Simulation summary

LAK predicts that Zr-site Ti in the TiN(111)/o-phase Hf0.5Zr0.5O2/TiN(111) capacitor enriched in O by 5.6 atoms/nm² (at interface 2, 3.0 Å from the electrode's outer plane, bonded to 6 O, 6.3×10¹³ per cm²) (remark: one site in one model; not checked against measurements) has a formation energy at the electrode's Fermi level (against hcp Ti and hcp Zr) of 0.65 eV.
r²SCAN predicts that interstitial N in a stack of monoclinic HfO2(010) between Mo(110) electrodes with 5.6 more O per nm² (inside the monoclinic HfO2 film, 10.3 Å off the outer plane of electrode atoms at interface no. 2, 9.4×10¹³ defects per square centimeter) (remark: one site in one model; only one void was searched; not checked against measurements) has a formation energy at the electrode's Fermi level (against N2 molecules) of 3.30 eV.
r²SCAN gives Y on Al's site in a stack of amorphous Al2O3 between Ru(0001) electrodes (N = 10.5×10¹³ cm⁻², 2.4 Å from the electrode's outermost plane at interface 1, site with 3 O and 2 Ru bonds) (remark: one site in one model; not checked against measurements) a formation energy at the electrode's Fermi level (against hcp Y and fcc Al) of -0.31 eV.